Computed values

formula, case, method, remark, result
iron-doped wurtzite AlN (8.33% of cation sites), "0 GPa, Al₄₄Fe₄N₄₈ quasirandom supercell, single configuration, one polar domain", r²SCAN+rVV10, not checked against measurements, "e33 1.44 C/m²; e31 -0.57 C/m²; e15 -0.29 C/m²; e31,f -1.01 C/m²"
polar orthorhombic (Pca21) ZrO2 with Sn on 6.25% of the cation sites, "(111) film at -2% biaxial strain, one quasi-random Zr30Sn2O64 cell, single domain, axis 1 the long one and 3 along the polarization as counted from fluorite", LDA, not checked against measurements, e33 -2.47 C/m²; e31 -1.16 C/m²; e32 -1.93 C/m²; e15 -0.13 C/m²; e24 0.73 C/m²